Calculated properties

gaseous SiMe(NH2) (name: amido(methyl)silicon) was studied in binary-encounter-Bethe (BEB) theory on G0W0 levels//ωB97X-D3(BJ) (remark: this method missed its lab check), where its peak value of the total electron ionisation cross-section Q_ion equals 9.90 Å².

Within binary-encounter-Bethe (BEB) theory on G0W0 levels//ωB97X-D3(BJ), gaseous FeI2 (name: iron diiodide) (remark: not checked against measurements) is found to have a peak value of the total electron ionisation cross-section Q_ion of 14.3 Å² and a peak position of the electron-impact ionization cross section of 58 eV.

gaseous Hf(OMe)4(PMe3) (name: tetramethoxo(trimethylphosphine)hafnium) was studied in binary-encounter-Bethe (BEB) theory on Hartree-Fock orbitals with an ωB97M-V threshold (remark: not checked against measurements), where its peak value of the total electron ionisation cross-section Q_ion equals 33.1 Å² and its peak position of the electron-impact ionization cross section equals 80 eV.

gaseous Ge(allyl)Me3 (name: (allyl)trimethylgermane) was studied in binary-encounter-Bethe (BEB) theory on G0W0 levels//ωB97X-D3(BJ) (remark: this method missed its lab check), where its peak value of the total electron ionisation cross-section Q_ion equals 21.8 Å².

Within binary-encounter-Bethe (BEB) theory on Hartree-Fock orbitals with an ωB97M-V threshold, gaseous PCl2(OEt) (name: dichloro(ethoxy)phosphine) (remark: this method missed its lab check) is found to have a peak value of the total electron ionisation cross-section Q_ion of 15.3 Å².

Within binary-encounter-Bethe (BEB) theory on G0W0 levels//ωB97X-D3(BJ), gaseous SiMe3(NHMe) (name: trimethyl(methylamino)silane) (remark: this method missed its lab check) is found to have a peak value of the total electron ionisation cross-section Q_ion of 18.9 Å².

Within binary-encounter-Bethe (BEB) theory on G0W0 levels//ωB97X-D3(BJ), gaseous 1,3,5-C6H3F3 (name: 1,3,5-trifluorobenzene) (remark: this method missed its lab check) is found to have a peak value of the total electron ionisation cross-section Q_ion of 14.7 Å².

gaseous MoO2Cl(NEtMe) (name: chloro(ethylmethylamido)dioxomolybdenum) was studied in binary-encounter-Bethe (BEB) theory on G0W0 levels//ωB97X-D3(BJ) (remark: not checked against measurements), where its peak value of the total electron ionisation cross-section Q_ion equals 21.5 Å² and its peak position of the electron-impact ionization cross section equals 80 eV.

Within binary-encounter-Bethe (BEB) theory on G0W0 levels//ωB97X-D3(BJ), gaseous SiH2(NHMe2) (name: (dimethylamine)dihydridosilicon) (remark: this method missed its lab check) is found to have a peak value of the total electron ionisation cross-section Q_ion of 13.8 Å².

Within binary-encounter-Bethe (BEB) theory on Hartree-Fock orbitals with an ωB97M-V threshold, gaseous [ZnCl2]2 (name: zinc dichloride dimer) (remark: this method missed its lab check) is found to have a peak value of the total electron ionisation cross-section Q_ion of 16.4 Å².

Within binary-encounter-Bethe (BEB) theory on G0W0 levels//ωB97X-D3(BJ), gaseous Si(NMe2) (name: (dimethylamido)silicon) (remark: this method missed its lab check) is found to have a peak value of the total electron ionisation cross-section Q_ion of 12.5 Å².

gaseous WF4Cl2 (name: dichlorotetrafluorotungsten) was studied in binary-encounter-Bethe (BEB) theory on G0W0 levels//ωB97X-D3(BJ) (remark: not checked against measurements), where its peak value of the total electron ionisation cross-section Q_ion equals 14.8 Å² and its peak position of the electron-impact ionization cross section equals 93 eV.

gaseous AlOCl2 (name: dichlorooxoaluminium) was studied in binary-encounter-Bethe (BEB) theory on Hartree-Fock orbitals with an ωB97M-V threshold (remark: this method missed its lab check), where its peak value of the total electron ionisation cross-section Q_ion equals 9.29 Å².

Within binary-encounter-Bethe (BEB) theory on G0W0 levels//ωB97X-D3(BJ), gaseous MgF(OH) (name: fluoro(hydroxo)magnesium) (remark: this method missed its lab check) is found to have a peak value of the total electron ionisation cross-section Q_ion of 5.77 Å².

Within binary-encounter-Bethe (BEB) theory on G0W0 levels//ωB97X-D3(BJ), gaseous Ta(NtBu)(NEtMe)2 (name: (tert-butylimido)bis(ethylmethylamido)tantalum) (remark: not checked against measurements) is found to have a peak value of the total electron ionisation cross-section Q_ion of 44.1 Å² and a peak position of the electron-impact ionization cross section of 70 eV.

Within binary-encounter-Bethe (BEB) theory on G0W0 levels//ωB97X-D3(BJ), gaseous WO2Me2 (name: dimethyldioxotungsten) (remark: not checked against measurements) is found to have a peak value of the total electron ionisation cross-section Q_ion of 14.0 Å² and a peak position of the electron-impact ionization cross section of 80 eV.

gaseous TiCl2(OtBu) (name: (tert-butoxo)dichlorotitanium) was studied in binary-encounter-Bethe (BEB) theory on G0W0 levels//ωB97X-D3(BJ) (remark: not checked against measurements), where its peak value of the total electron ionisation cross-section Q_ion equals 23.3 Å² and its peak position of the electron-impact ionization cross section equals 75 eV.

gaseous V(NEtMe)2 (name: bis(ethylmethylamido)vanadium) was studied in binary-encounter-Bethe (BEB) theory on G0W0 levels//ωB97X-D3(BJ) (remark: not checked against measurements), where its peak value of the total electron ionisation cross-section Q_ion equals 28.9 Å² and its peak position of the electron-impact ionization cross section equals 73 eV.

gaseous SiF(OH)3 (name: fluorotrihydroxysilane) was studied in binary-encounter-Bethe (BEB) theory on Hartree-Fock orbitals with an ωB97M-V threshold (remark: this method missed its lab check), where its peak value of the total electron ionisation cross-section Q_ion equals 8.08 Å².

gaseous CH2I2 (name: diiodomethane) was studied in binary-encounter-Bethe (BEB) theory on Hartree-Fock orbitals with an ωB97M-V threshold (remark: this method missed its lab check), where its peak value of the total electron ionisation cross-section Q_ion equals 13.0 Å².

gaseous SiH2(OH2) (name: aquadihydridosilicon) was studied in binary-encounter-Bethe (BEB) theory on Hartree-Fock orbitals with an ωB97M-V threshold (remark: this method missed its lab check), where its peak value of the total electron ionisation cross-section Q_ion equals 7.26 Å².

gaseous Zn(Me-amd)2 (name: bis(N,N'-dimethylacetamidinato)zinc) was studied in binary-encounter-Bethe (BEB) theory on Hartree-Fock orbitals with an ωB97M-V threshold (remark: this method missed its lab check), where its peak value of the total electron ionisation cross-section Q_ion equals 31.3 Å².

gaseous ZrCl4(SMe2) (name: tetrachloro(dimethyl sulfide)zirconium) was studied in binary-encounter-Bethe (BEB) theory on G0W0 levels//ωB97X-D3(BJ) (remark: not checked against measurements), where its peak value of the total electron ionisation cross-section Q_ion equals 28.0 Å² and its peak position of the electron-impact ionization cross section equals 68 eV.

gaseous Co(acac)(C4H6) (name: (acetylacetonato)(butadiene)cobalt) was studied in binary-encounter-Bethe (BEB) theory on Hartree-Fock orbitals with an ωB97M-V threshold (remark: not checked against measurements; spin-contaminated), where its peak value of the total electron ionisation cross-section Q_ion equals 25.6 Å² and its peak position of the electron-impact ionization cross section equals 84 eV.

Within binary-encounter-Bethe (BEB) theory on Hartree-Fock orbitals with an ωB97M-V threshold, gaseous Ga(SH) (name: (sulfanyl)gallium) (remark: this method missed its lab check) is found to have a peak value of the total electron ionisation cross-section Q_ion of 7.69 Å².

Within binary-encounter-Bethe (BEB) theory on G0W0 levels//ωB97X-D3(BJ), gaseous NiClBr (name: bromochloronickel) (remark: not checked against measurements) is found to have a peak value of the total electron ionisation cross-section Q_ion of 10.2 Å² and a peak position of the electron-impact ionization cross section of 77 eV.

gaseous Ti(NMe2)3(SMe) (name: tris(dimethylamido)(methanethiolato)titanium) was studied in binary-encounter-Bethe (BEB) theory on Hartree-Fock orbitals with an ωB97M-V threshold (remark: not checked against measurements), where its peak value of the total electron ionisation cross-section Q_ion equals 33.1 Å² and its peak position of the electron-impact ionization cross section equals 74 eV.

Within binary-encounter-Bethe (BEB) theory on Hartree-Fock orbitals with an ωB97M-V threshold, gaseous GeMe2(NH2) (name: amidodimethylgermanium) (remark: this method missed its lab check) is found to have a peak value of the total electron ionisation cross-section Q_ion of 12.1 Å².

Within binary-encounter-Bethe (BEB) theory on Hartree-Fock orbitals with an ωB97M-V threshold, gaseous AsMe2(SMe) (name: (methanethiolato)dimethylarsine) (remark: this method missed its lab check) is found to have a peak value of the total electron ionisation cross-section Q_ion of 16.7 Å².

Within binary-encounter-Bethe (BEB) theory on G0W0 levels//ωB97X-D3(BJ), gaseous V(NHMe)4 (name: tetrakis(methylamido)vanadium) (remark: not checked against measurements) is found to have a peak value of the total electron ionisation cross-section Q_ion of 28.8 Å² and a peak position of the electron-impact ionization cross section of 74 eV.

Within binary-encounter-Bethe (BEB) theory on Hartree-Fock orbitals with an ωB97M-V threshold, gaseous SnMe(OH)3 (name: trihydroxo(methyl)tin) (remark: this method missed its lab check) is found to have a peak value of the total electron ionisation cross-section Q_ion of 11.1 Å².

Within binary-encounter-Bethe (BEB) theory on G0W0 levels//ωB97X-D3(BJ), gaseous InFBr2 (name: dibromofluoroindium) (remark: this method missed its lab check) is found to have a peak value of the total electron ionisation cross-section Q_ion of 12.7 Å².